CaF2 (Fm-3m), -1% uniaxial strain along [111] | WC | CBM effective mass 0.55 m₀
Nb2Mo3 (R-3m) | MACE-MPA-0 (machine-learned potential) | incompressibility 272 GPa
tetragonal AuPt9Sn2 (P4/mmm, no. 123), +2% equibiaxial strain in (001) | PBEsol (remark: doubtful) | E_strain 6.679 meV per atom
ZnHg4Se2Te3 (C2/m) | PET-OMat-S (machine-learned potential) | E_form -0.06 eV per atom
HfGeSeTe3 (Cmc21) | PET-OMat-S+D3(BJ) (machine-learned potential) | lowest optical phonon frequency at Γ (imaginary shown as negative) 41.35 cm⁻¹
tetragonal FeIn5Y (P4/mmm, no. 123) | r2SCAN | polycrystalline shear wave velocity 2.208 km/s | Debye temperature from elastic constants 257.6 K
triclinic BGaIn2NP3 (P1, no. 1), -1% equibiaxial strain in (010) | GLLB-SC | calculated E_g (direct) 0.597 eV
In2Al3As3Sb2 (Imm2) | r²SCAN+D3(BJ) | calculated E_g (direct) 0.783 eV
orthorhombic Br2Cr2OS (Pmmn, no. 59) | PBEsol+DMFT | largest paramagnetic-state d-shell local moment at long times 3.088 μ_B | largest instantaneous d-shell magnetic moment 3.265 μ_B
rhombohedral BiKO6Sn2 (R3, no. 146) | r2SCAN | polycrystalline shear modulus in the Voigt-Reuss-Hill approximation 72.62 GPa | polycrystalline Young's modulus (Hill) 184.5 GPa | elastic modulus C11 250.7 GPa | elastic modulus C12 115.0 GPa | elastic modulus C13 71.12 GPa
Cs5AgO2Te (P4/mmm) | r2SCAN | lattice parameter a 5.982 Å | unit cell dimension c 9.924 Å | mass density 4.357 g/cm³ | mean nearest-neighbour distance 2.778 Å
rhombohedral CGd2 (R-3m, no. 166) | HSE06 | incompressibility 51 GPa
rhombohedral Ir3MnO8 (R-3m, no. 166), uniaxial [11-20] strain of +2%, laterally clamped | MS-B86bl | DOS within ~0.4 eV of E_F 0.649 states/eV per atom | spin polarization near E_F 4.36 % | highest spin magnetic moment among all atomic sites 3.071 μ_B
tetragonal Be2CdHgS4 (I-42m, no. 121) | PBEsol | hole effective mass (harmonic mean over directions) 0.369 m₀
monoclinic GaIn3SSe3 (Cm, no. 8), -2% equibiaxial strain in (100) | r²SCAN+D3(BJ) | volume 26.8 Å3/atom
trigonal Cd2HgMgSe4 (P3m1, no. 156) | PET-OMat-S (machine-learned potential) | volume 29.4 Å3/atom